First-principles data

HfTiO4 (I-4m2), 1 + 1 superlattice | GGA-PBE | Γ-point frequency of the computational cell's topmost phonon branch 660.5 1/cm